compound  system  functional  remark  passivation reaction energy (negative if exothermic) exchanging atoms with black P and Si (Fermi level at mid-gap of Si) [eV]
SiO2 on (110) silicon  Si dangling bond (backed by three Si, a centre of the Pb family) with P in place of the Si near the interface, 0.8 angstroms inside the silicon from interface 2  HSE06  one site in one model; not checked against measurements  -1.48